Simulation summary

## BaHfAsPO$_8$ in Cm
HSE results
V/N: 15.5 A^3/atom

## WMo2Te6 in C2/m
rVV10 results
V/N: 26.7 A^3/atom